DFT results

At the r²SCAN+rVV10 level, monoclinic Sc3Bi2Te (scandium bismuth telluride) in C2/m, no. 12 shows a density of 7.16 g/cm³, an energy above competing phases of 18 meV/atom, a cohesive energy of 4.37 eV/atom and a states at Fermi level of 0.392 per eV per atom.

At the revTPSS level, hexagonal Zr5Sb4 (zirconium antimonide) in P63/mcm, no. 193 shows a theoretical band gap of 0.00 eV.

According to r²SCAN, orthorhombic TiMn2B4 (titanium manganese boride) in Immm, no. 71 has a volume of 8.5 Å³/atom.

According to r²SCAN, trigonal LiMgAlH6 (lithium magnesium aluminum hydride) in P321, no. 150 has a shear modulus of 35 GPa and a Young's modulus of 84 GPa.

At the AFQMC on cohesion (against r²SCAN) level, cubic Rb2KInF6 shows a correction by AFQMC to the cohesive energy of 0.01 eV per atom.

At the r²SCAN level, a (101) slab of orthorhombic Co3Ga2Sb2 (cobalt gallium antimonide) in Immm, no. 71 shows a surface energy of 0.33 J/m2.

According to diffusion Monte Carlo on cohesion (with LDA's fixed nodes), monoclinic C2H7B7P2ICl in P21/c, no. 14 has a cohesive energy by diffusion Monte Carlo of 4.29 eV per atom.

According to r²SCAN, monoclinic Cu2HgSiSeS3 in Cm, no. 8 has a bulk modulus of 76 GPa.

According to r²SCAN+U, LiFeOF2 in C2/c has a density of 3.57 g/cm³ and an energy above competing phases of 52 meV/atom.

According to r²SCAN, TaCuGa2 in P4/mmm has a density of 10.96 g/cm³, an energy above competing phases of 40 meV/atom, a cohesive energy of 4.56 eV/atom and a states at Fermi level of 0.20 per eV per atom.

According to r²SCAN, cubic Ti2Rh6B (titanium rhodium boride) in Fm-3m, no. 225 has a density of 10.00 g/cm³, an energy above competing phases of -62 meV/atom, a cohesive energy of 6.09 eV/atom and a states at Fermi level of 0.56 per eV per atom.

At the r²SCAN with independent particles and HSE06's gap level, orthorhombic Ag2SiS3 in Cmc21, no. 36 (gap: HSE06, wavelength: 589, thickness: 500) shows a spread of the onset of absorption between polarisations of 0.23 eV, an absorption coefficient at 589 nm of 0.00 per μm, a limiting solar efficiency of a film 500 nm thick of 5.0 % and an electronic permittivity by independent particles of 5.94.

At the r²SCAN+rVV10 level, RaBiO2I in Cmcm shows a shear modulus of 18 GPa and a Young's modulus of 47 GPa.

According to r²SCAN+U, Al3CrO6 in R3 has a magnetic moment of 0.00 μB/atom.

According to DD-RSH-CAM, as a correction to r²SCAN, the tetragonal Be2SeS (112) surface in P-4m2, no. 115 has an ionisation energy by DD-RSH-CAM of 6.96 eV and an electron affinity by DD-RSH-CAM of 3.01 eV.

At the the RPA on the spins' coupling (on r²SCAN+U's orbitals) level, orthorhombic ZnFeRhO4 (zinc iron rhodium oxide) in Imma, no. 74 (remark: too small to rank the orders) shows a lead of parallel spins by the RPA of -2 meV per magnetic atom.

At the r²SCAN level, tetragonal K2Na4Be2O5 (potassium sodium beryllium oxide) in P42/mnm, no. 136 shows a density of 2.55 g/cm³, an energy above competing phases of -37 meV/atom and a cohesive energy of 4.07 eV/atom.

At the r²SCAN level, hexagonal Ti3Se4 (titanium selenide) in P63/m, no. 176 shows a formation energy of -1.37 eV/atom.

At the r²SCAN+rVV10 level, NaC2H3N4·2H2O in P-1 shows a shear modulus of 11 GPa and a Young's modulus of 28 GPa.

According to r²SCAN, a (001) slab of orthorhombic Y3Ni2Si2 (yttrium nickel silicide) in Immm, no. 71 (non-spin-polarized) has a work function of 2.77 eV.

At the r²SCAN level, the (131) surface of Mn2CoAl2B2 in Cmmm shows a surface energy of 2.32 J/m2.

At the derived from the RPA on formation and cohesion (on r²SCAN's orbitals) level, tetragonal NaBa2Al2H11 (sodium barium aluminum hydride) in I4/mmm, no. 139 shows a formation energy per H atom by the RPA of -0.564 eV.

According to r²SCAN+U, perovskite FeTiO3 in Pnma has a largest atomic moment of 3.42 μB, a magnetisation of 0.00 T and a lead of parallel spins over the best other order of -18 meV per magnetic atom. Experimentally, FeTiO3 (R-3) has an ordered moment of 4 μB (for Fe, approximate, neutron diffraction).

According to r²SCAN+rVV10, orthorhombic bismuth indate in Pnma, no. 62 has a bulk modulus of 154 GPa.

At the r²SCAN+U level, K2Fe4O7 in P-31m shows a magnetic moment of 0.00 μB/atom.

According to r²SCAN, monoclinic SrCa(O2)2 in C2, no. 5 has a bulk modulus of 86 GPa.

According to r²SCAN+U, schafarzikite-type CoAs2O4 has a theoretical least direct gap of 3.00 eV.

At the r²SCAN level, orthorhombic intermetallic Sc6Ni2Ru in Immm, no. 71 (remark: the magnetic order is undecided) shows a largest atomic moment of 0.08 μB, a magnetisation of 0.04 T, a size of the spin polarisation at Fermi level of 5 % and a lead of parallel spins over the best other order of 2 meV per magnetic atom.

At the r²SCAN+rVV10 level, orthorhombic Ge2SeS in Pmc21, no. 26 shows a volume of 22.4 Å³/atom.

At the r²SCAN level, trigonal Na3BrCl2 in P-3m1, no. 164 shows a formation energy of -2.00 eV/atom.

At the r²SCAN level, cubic La2Ir2O7 (lanthanum iridium oxide) in Fd-3m, no. 227 (remark: the magnetic order is undecided) shows a magnetic moment of 0.12 μB/atom.

According to PBEsol+DMFT at 600 K with a fixed double counting, cubic intermetallic Mn12Fe17 in I-43m, no. 217 has a magnetic ions' share of the states at the poorer edge of the gap by DMFT, taken as 0 if there is no gap or a wide band sets it of 0.00 % and a mean lasting moment of the Mn atoms by DMFT of 0.86 μB.